Q: What does HSEsol give for hexagonal Sr-Pd-Ga compound SrPd<sub>2</sub>Ga<sub>3</sub> [P6/mmm]?
A: The calculated band gap is 0.00 eV.

Q: What does GGA-PBEsol give for tetragonal Mg<sub>5</sub>OSe<sub>4</sub> [I-4m2]?
A: The calculated band gap is 2.40 eV.